{"formula": "BaHfSb2O8", "sg": "C2/m", "case": "+1.5% biaxial strain in the (001) plane", "xc": "DFT (LDA)", "calculated electronic band gap [eV]": 2.45}
{"formula": "C6H6S6", "sg": "P2_1/c", "case": "+2.4% uniaxial strain along [010]", "xc": "r²SCANh", "calculated electronic band gap [eV]": 3.40}
{"formula": "anhydrous copper nitroprusside (FeCuC5N6O)", "xc": "LAK", "calculated electronic band gap [eV]": 1.94}
{"formula": "MgS", "sg": "P6_3mc", "case": "started as P63mc", "xc": "r²SCAN+rVV10", "calculated electronic band gap [eV]": 4.08}
{"formula": "Au4Ag4Ge", "sg": "I4/mmm", "xc": "HSE12s", "calculated electronic band gap [eV]": 0.00}
{"formula": "LiNCO", "sg": "R3m", "xc": "hybrid DFT (HSE06)", "calculated electronic band gap [eV]": 6.34}
{"formula": "Co3NiAl4", "sg": "P3m1", "xc": "DFT (r2SCAN)", "calculated electronic band gap [eV]": 0.00}
{"formula": "V2OF5", "sg": "C2", "case": "-2.4% biaxial strain in the (001) plane", "xc": "DFT (r2SCAN)", "remark": "doubtful: the run may have ended in a false, metastable or unconverged electronic or spin state", "calculated electronic band gap [eV]": 0.00}
{"formula": "Pt2SiGe2", "sg": "R3m", "xc": "SCAN", "calculated electronic band gap [eV]": 0.00}
{"formula": "Ti4Mn3Fe", "sg": "P4/mmm", "xc": "r²SCAN-L", "calculated electronic band gap [eV]": 0.00}
{"formula": "GaAl4N5", "sg": "Imm2", "case": "on the lattice of InAl4N5", "xc": "hybrid DFT (HSE06)", "calculated electronic band gap [eV]": 4.25}
{"formula": "Pt6Al8Si", "sg": "R-3", "case": "on the lattice of Pt6Ga8Si", "xc": "hybrid DFT (HSE06)", "calculated electronic band gap [eV]": 0.00}
{"formula": "Cs4IrS4", "sg": "C2/m", "case": "+3% uniaxial strain along [100]", "xc": "revPBE0", "remark": "not the ground state", "calculated electronic band gap [eV]": 1.64}
{"formula": "thoreaulite (Ta2SnO6)", "case": "at 10 GPa", "xc": "hybrid DFT (HSE06)", "calculated electronic band gap [eV]": 2.88}
{"formula": "Fe2Pt3Pd7", "sg": "C2/m", "case": "+5.4% shear strain between [010] and [100]", "xc": "DFT (LDA)", "calculated electronic band gap [eV]": 0.00}
{"formula": "NaClF", "sg": "I4/mmm", "xc": "B1WC", "calculated electronic band gap [eV]": 3.47}
{"formula": "Bi3O", "sg": "P6_3/mcm", "xc": "hybrid DFT (HSE06)", "calculated electronic band gap [eV]": 0.00}
{"formula": "Ba2Ag4In3Ga", "sg": "P-4m2", "xc": "DFT (r2SCAN)", "calculated electronic band gap [eV]": 0.00}
{"formula": "Si", "sg": "P4_2/mnm", "xc": "DFT (r2SCAN)", "calculated electronic band gap [eV]": 1.45, "experiment": "Si (diamond, Fd-3m): band gap = 1.12 eV (300 K)"}
{"formula": "IrPt", "sg": "I41/amd", "xc": "optB88-vdW", "calculated electronic band gap [eV]": 0.00}
{"formula": "TiAl2", "sg": "I4_1/amd", "xc": "rMS-RPBEl", "calculated electronic band gap [eV]": 0.00}
{"formula": "V3C", "sg": "Pmmn", "xc": "mBEEF", "calculated electronic band gap [eV]": 0.00}
{"formula": "GaSb3P3As", "sg": "Pm", "xc": "DFT (r2SCAN)", "remark": "doubtful: it relaxed to a cell whose proportions differ from the given one's by over 8%", "calculated electronic band gap [eV]": 0.00}
{"formula": "Ca4ZnCu5In2", "sg": "Amm2", "xc": "hybrid DFT (HSE06)", "calculated electronic band gap [eV]": 0.00}
{"formula": "Ti5Co6Cu", "sg": "Immm", "case": "+3% uniaxial strain along [001], other dimensions held", "xc": "hybrid DFT (HSE06)", "calculated electronic band gap [eV]": 0.00}
{"formula": "PN2Cl5", "sg": "P1", "xc": "r²SCAN+D4", "calculated electronic band gap [eV]": 3.26}
{"formula": "Rh3PtCu4", "sg": "P2/m", "case": "at 4 GPa", "xc": "OFR2", "calculated electronic band gap [eV]": 0.00}
{"formula": "HgPbS", "sg": "P3m1", "xc": "hybrid DFT (HSE06)", "calculated electronic band gap [eV]": 0.58}
{"formula": "In5Te6", "sg": "C2/m", "case": "-4.5% biaxial strain in the (010) plane, other dimensions held", "xc": "DFT (LDA)", "calculated electronic band gap [eV]": 0.00}
{"formula": "GaNbO4", "sg": "P1", "case": "P1 order with 62% unlike pairs", "xc": "hybrid DFT (HSE06)", "calculated electronic band gap [eV]": 3.59}
{"formula": "Cr3Fe", "sg": "Cmcm", "case": "-2.4% biaxial strain in the (001) plane", "xc": "DFT-PBEsol", "calculated electronic band gap [eV]": 0.00}
{"formula": "ScAlO3", "sg": "R-3c", "xc": "DD-PBE0", "calculated electronic band gap [eV]": 6.19}